Computed values

With PBE+U, we obtain for InMn2V2O10 (C2/m, monoclinic) a maximum spin magnetic moment on a single atom of 3.550 μ_B.
With GGA-PBEsol, we obtain for NbVBa2O6 (P4/mmm, tetragonal) (under uniaxial strain of +1.5% in the [001] direction) (remark: doubtful) a maximum spin magnetic moment on a single atom of 1.402 μ_B.